At the HSE06 on r2SCAN geometries level, an O atom (bonded to 3 In and 1 Ga; 2.46 Å from the defect) at an O vacancy (charge +2; the missing O was bonded to 1 In, 1 Ga and 2 Zn; nearest metals Ga at 2.3 Å, Zn at 2.3 Å, Zn at 2.5 Å, In at 2.6 Å and Zn at 3.1 Å) in amorphous InGaZnO_x (In/Ga/Zn molar ratio 3/2/1) (remark: such values missed their lab check; a learned potential made the glass; the sign means little, as η is near 1) shows an oxygen-17 quadrupolar coupling C_Q of 3.51 MHz.

According to r²SCAN, an O atom (bonded to 3 In and 1 Zn; 3.75 Å from the defect) at an O vacancy (charge +2; the missing O was bonded to 4 In; nearest metals In at 2.4 Å, In at 2.4 Å, In at 2.7 Å, In at 2.9 Å and Zn at 3.6 Å) in a-In-Zn-O (cation ratio In:Zn = 2:1) (remark: such values missed their lab check; a learned potential made the glass) has an oxygen-17 quadrupolar coupling C_Q of 3.22 MHz and a η (EFG) of 0.86.

According to r²SCAN, an O atom (bonded to 3 In; 3.46 Å from the defect) at an O vacancy (charge +2; the missing O was bonded to 3 In; nearest metals In at 2.3 Å, In at 2.5 Å, In at 3.2 Å, In at 3.6 Å and In at 3.7 Å) in a-In-Zn-O (cation ratio In:Zn = 5:1) (remark: such values missed their lab check; a learned potential made the glass; includes a lasting rearrangement of the glass) has an oxygen-17 quadrupolar coupling C_Q of -4.08 MHz and a η (EFG) of 0.80.

At the r²SCAN level, an O atom (bonded to 2 In and 2 Ga at 1.87 to 2.23 Å) in amorphous InGaZnO_x (In/Ga/Zn molar ratio 2/3/1) (no defects, quench #6) (remark: such values missed their lab check; a learned potential made the glass) shows an oxygen-17 quadrupolar coupling C_Q of 1.23 MHz and a η (EFG) of 0.89.

According to r²SCAN, an O atom (bonded to 2 Ga and 1 Zn; 3.54 Å from the defect) at interstitial H (charge +1; as a hydroxyl; nearest metals Ga at 2.4 Å, Zn at 2.5 Å, Zn at 2.6 Å, Ga at 2.7 Å and Ga at 3.0 Å) in amorphous Ga-Zn oxide (Ga:Zn = 2:1) (remark: such values missed their lab check; a learned potential made the glass; includes a lasting rearrangement of the glass) has an oxygen-17 quadrupolar coupling C_Q of 6.26 MHz and a η (EFG) of 0.24.

According to HSE06 on r2SCAN geometries, an O atom (bonded to 1 In and 3 Zn; 2.72 Å from the defect) at an O vacancy holding one H (charge -1; as H on metal; the missing O was bonded to 3 In and 2 Zn; nearest metals In at 1.8 Å, Zn at 2.1 Å, In at 2.3 Å, In at 2.8 Å and Zn at 2.9 Å) in a-In-Zn-O (cation ratio In:Zn = 1:2) (remark: such values missed their lab check; a learned potential made the glass; it may ionize in a larger cell; metals trap two of the electrons, and in HSE06 such forms are almost never as stable as charge +1; the sign means little, as η is near 1) has an oxygen-17 quadrupolar coupling C_Q of -1.57 MHz.

According to r²SCAN, an O atom (neighbours Ga at 1.87 Å (which has 4 O), Ga at 1.90 Å (5 O), Ga at 1.96 Å (4 O); 2.37 Å from the defect) at interstitial H (charge -1; as H on metal; nearest metals Ga at 1.7 Å, Ga at 1.9 Å, Ga at 2.8 Å, Ga at 3.2 Å and Ga at 3.3 Å) in Ga₂O₃ in the amorphous state (remark: such values missed their lab check; a learned potential made the glass; usually not the lowest form at this charge) has an oxygen-17 quadrupolar coupling C_Q of 4.30 MHz and a η (EFG) of 0.47.

According to LAK on r2SCAN geometries, an O atom (bonded to 2 Ga and 1 Zn; 3.27 Å from the defect) at an O vacancy holding two H (charge 0; as two H on metals; the missing O was bonded to 3 Ga; nearest metals Ga at 1.7 Å, Ga at 1.9 Å, Ga at 2.1 Å, Zn at 2.9 Å and Ga at 3.0 Å) in a-Ga-Zn-O (cation ratio Ga:Zn = 5:1) (remark: such values missed their lab check; a learned potential made the glass) has an oxygen-17 quadrupolar coupling C_Q of 5.65 MHz.

According to HSE06 on r2SCAN geometries, an O atom (bonded to 4 Ga at 1.89 to 2.20 Å) in amorphous InGaZnO_x (In/Ga/Zn molar ratio 1/4/1) (no defects, quench #7) (remark: such values missed their lab check; a learned potential made the glass) has an oxygen-17 quadrupolar coupling C_Q of -3.47 MHz.

At the HSE06 on r2SCAN geometries level, an O atom (bonded to 4 In and 1 Zn; 2.88 Å from the defect) at an O vacancy with one H 2.3 Å away (charge -1; as H on metal; the missing O was bonded to 2 In and 1 Ga; the metals nearest to the vacant site are Ga at 1.4 Å, In at 1.8 Å, In at 2.2 Å, Ga at 3.3 Å and Zn at 3.5 Å) in InGaZnO₄ (amorphous, quench rate = 3 K/ps) (remark: such values missed their lab check; a learned potential made the glass; metals trap two of the electrons, and in HSE06 such forms are almost never as stable as charge +1) shows an oxygen-17 quadrupolar coupling C_Q of 2.64 MHz.

According to r²SCAN, an O atom (bonded to 1 In and 2 Ga; 2.70 Å from the defect) at an O vacancy (charge +2; the missing O was bonded to 3 Ga; nearest metals Ga at 2.2 Å, Ga at 2.3 Å, Ga at 2.3 Å, Ga at 3.4 Å and In at 3.4 Å) in a-In-Ga-O (cation ratio In:Ga = 1:5) (remark: such values missed their lab check; a learned potential made the glass) has an oxygen-17 quadrupolar coupling C_Q of 6.03 MHz and a η (EFG) of 0.53.